Simulation summary

When the band of the antisymmetric Si-N stretch of N bonded to two C and Si (mixed with the symmetric N-C stretch of CH3 bonded to N; one mode per cell) at the reacting site after the step O-SiMe3* + SiH(NMe2)3 → O-SiH(NMe2)2* + SiMe3(NMe2) (earlier: SiMe3(NMe2) binds at O-H and loses NMe2 as HNMe2) on α-cristobalite SiO2(101) with 4.9 single silanols per nm² (1.6 nm² cell) is calculated with r²SCAN+rVV10 (remark: the product may have lower forms; less sure, as it couples to atoms that were held), the portion of the band attributable to the stated motion is 47 %.

When the band of the rock of CH3 bonded to C (mixed with the skeletal bend at Mo bonded to four N; the 4th highest in wavenumber of 4 such; one mode per cell) at the reacting site after the step N-H* + Mo(NtBu)2(NMe2)2 → N-Mo(NtBu)2(NMe2)* + HNMe2 on β-Si₃N₄(0001) with 6.0 NH₂/nm² and 6.0 NH/nm² (1.5 nm² cell) is calculated with r²SCAN+rVV10 (remark: the product may have lower forms; less sure, as it couples to atoms that were held), the portion of the band attributable to the stated motion is 23 %.